Calculated properties

Ru(0001)-(2×2)-O (hcp hollow, 1/4 ML), band of the C-H stretch of CH3 bonded to Al and Ru (the higher in wavenumber of 2 such; one mode per cell) at the reacting site after the step AlMe3 → AlMe2* + Me*, supercell cross-section 1.0 nm²
functional: r2SCAN+rVV10
remark: such values missed their lab check in r2SCAN+rVV10; the product may have lower forms
harm. freq.: 2993 cm-1
anharmonic wavenumber estimated from a Morse potential: 2862 cm-1
harmonic wavenumber ν̃ of the deuterated analogue (D instead of H): 2183 cm-1

α-cristobalite SiO2(101) with a single-silanol density of 4.9 nm⁻², gain peak (mostly the antisymmetric deformation of CH3 bonded to Hf) in the infrared difference spectrum (after less before, reacting groups only, field normal to the surface, 20 cm-1 line width) of the step O-H* + Hf(MeCp)2Me(OMe) → O-Hf(MeCp)2Me* + MeOH, supercell cross-section 1.6 nm²
functional: r2SCAN+rVV10
remark: such values missed their lab check in r2SCAN+rVV10; the product may have lower forms
harm. freq.: 1443 cm-1

Si(100)-p(2×2) (clean, buckled dimers), gain peak (mostly the antisymmetric C-H stretch of CH3 bonded to Si) in the infrared difference spectrum (after less before, reacting groups only, field normal to the surface, 20 cm-1 line width) of the step SiMe3(NMe2) → SiMe3* + NMe2*, supercell cross-section 1.2 nm²
functional: r2SCAN+rVV10
remark: the product may have lower forms
harm. freq.: 3083 cm-1

β-Si3N4(0001) surface terminated with 6.0 NH2 and 6.0 NH per nm², band of the wag of NH2 bonded to Hf and Si (the lower in wavenumber of 2 such; one mode per cell) at the reacting site after the step N-H* + N-Hf(NH2)3* → (N)2Hf(NH2)2* + NH3 (earlier: HfCl4 binds at N-H and loses Cl as HCl, then NH3 replaces the grafted group's Cl with NH2, releasing HCl (three times)), supercell cross-section 1.5 nm²
functional: rev-vdW-DF2
remark: such values missed their lab check in r2SCAN+rVV10; the product may have lower forms; less sure, as it couples to atoms that were held
harm. freq.: 727 cm-1

hafnium oxide (No. 29), F–H complex (F_O–H_i), charge -2, at a 3-fold site of O, C1 symmetry, local vibrational mode: the 2nd highest of 3
functional: RPBE at r2SCAN's lattice
harmonic frequency calculated in the 96-atom host supercell with one k-point: 1301 cm-1

HfZrO4 (Pc), C on O's site next to Ta on Hf's site, polar orthorhombic phase, Hf and Zr in alternate (001) planes, charge -3, at a 4-fold site of O, C1 symmetry, local vibrational mode: the only one
functional: HSE06 at r2SCAN's lattice
remark: its lab check passed, but had no case like this
harm. freq.: 866 cm-1

alpha-alumina, C–La complex (CAl–LaAl), charge -2, C1 symmetry, local vibrational mode: the 2nd highest of 2, mainly a stretch of O-C
functional: PBEsol at r2SCAN's lattice
remark: its lab check passed, but had no case like this
harm. freq.: 943 cm-1

adsorbate-free Ir(111), band of the rock of CH3 bonded to Si (the highest in wavenumber of 3 such; 3 modes per cell) at the reacting site before the step SiMe3* → SiMe2* + Me* (earlier: SiMe3(NMe2) dissociates at its bond to NMe2), supercell cross-section 1.0 nm²
functional: r2SCAN+rVV10
remark: such values missed their lab check in r2SCAN+rVV10
intensity-weighted average harmonic wavenumber: 822 cm-1
harmonic wavenumber ν̃ of the deuterated analogue (D instead of H): 678 cm-1

adsorbate-free Mo(110), band of the O-H stretch of OH bonded to three Mo (one mode per cell) at the reacting site after the step H2O → OH* + H* (H2O dissociates at a bond to H), supercell cross-section 1.1 nm²
functional: rev-vdW-DF2
remark: such values missed their lab check in r2SCAN+rVV10; the product may have lower forms
harm. freq.: 3600 cm-1

4H-silicon carbide (No. 186), B–O complex (BSi–OC), 4H polytype, charge +1, Cs symmetry, local vibrational mode: the 2nd highest of 2, mostly of atoms other than the defect's B and O, in a phonon gap
functional: r2SCAN meta-GGA
remark: its lab check passed, but had no case like this
harm. freq.: 698 cm-1
harmonic LVM frequency for ¹⁰B instead of ¹¹B at the defect B site: 700 cm-1
harmonic wavenumber for ¹²C → ¹³C isotopic substitution at a site 1.64 Å from the B atom of the defect: 688 cm-1

a-InGaZnO4 with 6.9 surface OH sites per nm², band of the bend of OH bonded to two Zn (mixed with the twist of SiH2 bonded to two O; one mode per cell) at the reacting site after the step O-H* + O-SiH2(NHtBu)* → (O)2SiH2* + tBuNH2 (earlier: SiH2(NHtBu)2 binds at O-H and loses NHtBu as tBuNH2), supercell cross-section 1.2 nm²
functional: rev-vdW-DF2
remark: such values missed their lab check in r2SCAN+rVV10; one small patch, and a learned potential made the glass; the product may have lower forms
harm. freq.: 759 cm-1

bare GaN(10-10) surface, band of the C-H stretch of CH3 bonded to N (one mode per cell) at the reacting site after the step Hf(NMe2)4 → Hf(NMe2)3* + NMe2*, supercell cross-section 1.0 nm²
functional: GGA-PBEsol
remark: the product may have lower forms
harm. freq.: 3013 cm-1

bare W(110), band of the bend of CH bonded to two C and Ru (the 2nd highest in wavenumber of 6 such; one mode per cell) at the reacting site after the step RuCp2 → Ru(C5H5)* + C5H5*, 1.1 nm² cell
functional: r2SCAN+rVV10
remark: such values missed their lab check in r2SCAN+rVV10; the product may have lower forms
harm. freq.: 1277 cm-1
harmonic wavenumber ν̃ of the deuterated analogue (D instead of H): 1002 cm-1